1. Mg2HgSn3I12 (P-1), In on Sn's site: r2SCAN+rVV10, against HSE06's band edges (remark: relaxed again to a c axis 9% shorter than its try's) donor ionisation energy (E_C − E_D) 0.76 eV, acceptor transition level relative to the valence band maximum 1.11 eV, min(E_T − E_V, E_C − E_T) for the deepest defect level 0.76 eV
2. RbAg2I3 (No. 62): r2SCAN+rVV10 bulk modulus K 14 GPa
3. MoRu5Al7 (P4/nmm): r2SCAN cell volume per atom 13.7 A^3/atom
4. TlHf2BTe2 (No. 164): r2SCAN+rVV10 density 9.77 g/cm3, decomposition energy ΔE_d (compound minus competing phases) 136 meV atom⁻¹, energy of cohesion 5.17 eV per atom, Fermi-level density of states 0.45 per eV per atom
5. Sc4TiN4 (No. 87): r2SCAN shear modulus μ 124 GPa, Young's modulus E 301 GPa
6. BaPb2F6 (No. 164): r2SCAN+U cell volume per atom 18.1 A^3/atom
7. Li4SrMg4 (No. 139), (110) surface: RPBE ΔE_N (RPBE) -0.94 eV
8. Tl4Cu3CdF12 (No. 204): r2SCAN density 7.55 g/cm3, decomposition energy ΔE_d (compound minus competing phases) 2 meV atom⁻¹, energy of cohesion 3.58 eV per atom
9. Li3Mg13Al13As4Se8S20 (P-42m): r2SCAN density 2.68 g/cm3, decomposition energy ΔE_d (compound minus competing phases) 24 meV atom⁻¹, energy of cohesion 4.02 eV per atom
10. Bi2S3 (No. 12): r2SCAN+rVV10 formation energy from the elements -0.39 eV per atom; vs expt.: Bi2S3 (bismuthinite, Pnma): formation enthalpy -34.2 kcal/mol
11. Lu5CdSc5SiO18 (No. 7): r2SCAN density 6.74 g/cm3, decomposition energy ΔE_d (compound minus competing phases) 94 meV atom⁻¹, energy of cohesion 6.82 eV per atom
12. MgHfAs2 (No. 156): r2SCAN density 6.32 g/cm3, decomposition energy ΔE_d (compound minus competing phases) 119 meV atom⁻¹, energy of cohesion 4.30 eV per atom
13. Ac2MgZrTe6 (No. 14): r2SCAN+rVV10 shear modulus μ 22 GPa, Young's modulus E 57 GPa
14. PrNi4Cd (No. 216): r2SCAN (remark: 4f moments left out) magnetization M 0.12 Bohr magnetons per atom
15. Sr2Mg3Se5 (P2/m): DD-RSH-CAM with spin-orbit coupling calculated band-gap energy 3.82 eV
16. SrCdZn3Se5 (P213): HSE06 calculated minimum vertical gap between the valence and conduction bands 2.23 eV